Calculated properties

We ran HSE06 on r2SCAN geometries on a Ga atom (bonded to 4 O; 3.87 Å from the defect) at an O vacancy (charge 0; the missing O was bonded to 2 In, 1 Ga and 1 Zn; nearest metals Zn at 1.5 Å, In at 1.9 Å, Ga at 2.1 Å, In at 3.0 Å and Ga at 3.6 Å) in amorphous InGaZnO4 (cooled at 3 K/ps) (remark: such values missed their lab check; a learned potential made the glass; includes a lasting rearrangement of the glass) and found that its ⁷¹Ga quadrupole coupling constant (C_Q) is 32.3 MHz.